Calculated properties

DFT (r2SCAN) run on CaCuGa4 [Cmcm] finished: spectral width of the hyperbolic regime = 0.00 eV, mean imaginary part of the interband dielectric function from 800 to 2500 nm = 63
DFT (r2SCAN) run on Ca2Cu4Al5 [Fmmm] finished: spectral width of the hyperbolic regime = 0.00 eV, mean imaginary part of the interband dielectric function from 800 to 2500 nm = 38
DFT (r2SCAN) run on Y2ScAg3 [P4/mmm] finished: spectral width of the hyperbolic regime = 0.00 eV, mean imaginary part of the interband dielectric function from 800 to 2500 nm = 28
DFT (r2SCAN) run on Mg5PdZn4 [P4/mmm] finished: spectral width of the hyperbolic regime = 0.00 eV, mean imaginary part of the interband dielectric function from 800 to 2500 nm = 67
DFT (r2SCAN) run on Sr2Cu3P4 [Ibam] finished: spectral width of the hyperbolic regime = 0.00 eV, mean imaginary part of the interband dielectric function from 800 to 2500 nm = 3.7
DFT (r2SCAN) run on Ti3Pt2In3 [P-62m] finished: spectral width of the hyperbolic regime = 0.00 eV, mean imaginary part of the interband dielectric function from 800 to 2500 nm = 47
DFT (r2SCAN) run on YPt2GaGe [P4/nmm] finished: spectral width of the hyperbolic regime = 0.00 eV, mean imaginary part of the interband dielectric function from 800 to 2500 nm = 35
DFT (r2SCAN) run on WNi9Ga2 [P4/mmm] finished: spectral width of the hyperbolic regime = 0.00 eV, mean imaginary part of the interband dielectric function from 800 to 2500 nm = 62